DFT results

With DFT (PBEsol), we obtain for neutral interstitial lanthanum in lanthanum titanium trioxide (LaTiO₃) [P-1] (supercell of 30 atoms) a DOS within ~0.4 eV of EF of 0.372 states/eV per atom. With r2SCAN+SOC, we obtain for a neutral Cu-on-Ag antisite in Ag2CuSnSe4 [I-42m] (32-atom cell) a DOS within ~0.4 eV of EF of 0.504 states/eV per atom.